Simulation summary

CsV₃O₈ (space group P2₁/m)
functional: r²SCAN
upper limit of the phonon spectrum: 1066 cm⁻¹
highest LO phonon frequency at Γ: 1066 cm⁻¹
average phonon frequency ⟨ω⟩: 394 cm⁻¹
θ_D (from mean phonon frequency): 756 K
largest gap in the phonon spectrum: 163 cm⁻¹
E_ZPE: 73.3 meV per atom

Gd₃Bi₅O₁₂ (space group I4̄3m)
functional: r²SCAN
upper limit of the phonon spectrum: 658 cm⁻¹
highest LO phonon frequency at Γ: 641 cm⁻¹
average phonon frequency ⟨ω⟩: 278 cm⁻¹
θ_D (from mean phonon frequency): 533 K
largest gap in the phonon spectrum: 14 cm⁻¹
E_ZPE: 51.6 meV per atom

AgGaSeS (space group Cc)
functional: r²SCAN
upper limit of the phonon spectrum: 373 cm⁻¹
highest LO phonon frequency at Γ: 373 cm⁻¹
average phonon frequency ⟨ω⟩: 165 cm⁻¹
θ_D (from mean phonon frequency): 317 K
largest gap in the phonon spectrum: 32 cm⁻¹
E_ZPE: 30.8 meV per atom

Co₃MnO₈ (space group P6₃mc)
functional: r2SCAN+U
upper limit of the phonon spectrum: 738 cm⁻¹
average phonon frequency ⟨ω⟩: 453 cm⁻¹
θ_D (from mean phonon frequency): 869 K
largest gap in the phonon spectrum: 0 cm⁻¹
E_ZPE: 84.3 meV per atom
specific heat capacity at constant volume c_V (T = 298 K): 0.560 J/(g K)

ZnCrO₄ (space group Cmcm)
functional: r²SCAN
upper limit of the phonon spectrum: 1025 cm⁻¹
highest LO phonon frequency at Γ: 1025 cm⁻¹
average phonon frequency ⟨ω⟩: 403 cm⁻¹
θ_D (from mean phonon frequency): 772 K
largest gap in the phonon spectrum: 295 cm⁻¹
E_ZPE: 74.9 meV per atom

Na₂Zn(PO₄)(OH) (space group P2₁/c)
functional: r²SCAN
upper limit of the phonon spectrum: 3451 cm⁻¹
highest LO phonon frequency at Γ: 3451 cm⁻¹
average phonon frequency ⟨ω⟩: 529 cm⁻¹
θ_D (from mean phonon frequency): 1016 K
largest gap in the phonon spectrum: 2235 cm⁻¹
E_ZPE: 98.5 meV per atom

Ba₂Ca₂BiSbO (space group I4mm)
functional: r2SCAN+rVV10
upper limit of the phonon spectrum: 334 cm⁻¹
highest LO phonon frequency at Γ: 330 cm⁻¹
average phonon frequency ⟨ω⟩: 135 cm⁻¹
θ_D (from mean phonon frequency): 260 K
largest gap in the phonon spectrum: 0 cm⁻¹
E_ZPE: 25.2 meV per atom

Sc₅Ge₄ (space group Pnma)
functional: r²SCAN
upper limit of the phonon spectrum: 279 cm⁻¹
average phonon frequency ⟨ω⟩: 176 cm⁻¹
θ_D (from mean phonon frequency): 338 K
largest gap in the phonon spectrum: 0 cm⁻¹
E_ZPE: 32.8 meV per atom
specific heat capacity at constant volume c_V (T = 298 K): 0.408 J/(g K)

BiI₂Br (space group C2/m)
functional: r2SCAN+rVV10
upper limit of the phonon spectrum: 165 cm⁻¹
highest LO phonon frequency at Γ: 165 cm⁻¹
average phonon frequency ⟨ω⟩: 78 cm⁻¹
θ_D (from mean phonon frequency): 149 K
largest gap in the phonon spectrum: 0 cm⁻¹
E_ZPE: 14.4 meV per atom

ZnTiN2 (space group Pna21)
functional: r²SCAN
upper limit of the phonon spectrum: 821 cm⁻¹
highest LO phonon frequency at Γ: 821 cm⁻¹
average phonon frequency ⟨ω⟩: 389 cm⁻¹
θ_D (from mean phonon frequency): 746 K
largest gap in the phonon spectrum: 63 cm⁻¹
E_ZPE: 72.3 meV per atom

CsPO₂F₂ (space group Pnma)
functional: r²SCAN
upper limit of the phonon spectrum: 1360 cm⁻¹
highest LO phonon frequency at Γ: 1360 cm⁻¹
average phonon frequency ⟨ω⟩: 381 cm⁻¹
θ_D (from mean phonon frequency): 731 K
largest gap in the phonon spectrum: 280 cm⁻¹
E_ZPE: 70.9 meV per atom

orthorhombic Ag₂CrO₄
functional: r²SCAN
upper limit of the phonon spectrum: 911 cm⁻¹
highest LO phonon frequency at Γ: 911 cm⁻¹
average phonon frequency ⟨ω⟩: 312 cm⁻¹
θ_D (from mean phonon frequency): 599 K
largest gap in the phonon spectrum: 387 cm⁻¹
E_ZPE: 58.1 meV per atom

CsO₃ (space group P2₁/c)
functional: r²SCAN
upper limit of the phonon spectrum: 1083 cm⁻¹
average phonon frequency ⟨ω⟩: 285 cm⁻¹
θ_D (from mean phonon frequency): 547 K
largest gap in the phonon spectrum: 436 cm⁻¹
E_ZPE: 53.0 meV per atom
specific heat capacity at constant volume c_V (T = 298 K): 0.447 J/(g K)

BiIn₂S₄ (space group P4/nnc)
functional: r2SCAN+rVV10
upper limit of the phonon spectrum: 355 cm⁻¹
average phonon frequency ⟨ω⟩: 179 cm⁻¹
θ_D (from mean phonon frequency): 343 K
largest gap in the phonon spectrum: 35 cm⁻¹
E_ZPE: 33.3 meV per atom
specific heat capacity at constant volume c_V (T = 298 K): 0.285 J/(g K)

MnSnS3 (space group Pnma)
functional: r2SCAN+rVV10
remark: may be too low, without LO-TO splitting
upper limit of the phonon spectrum: 343 cm⁻¹

Fe₁₂O₁₃ (space group P1)
functional: r2SCAN+U
upper limit of the phonon spectrum: 576 cm⁻¹
highest LO phonon frequency at Γ: 564 cm⁻¹
average phonon frequency ⟨ω⟩: 300 cm⁻¹
θ_D (from mean phonon frequency): 576 K
largest gap in the phonon spectrum: 0 cm⁻¹
E_ZPE: 55.8 meV per atom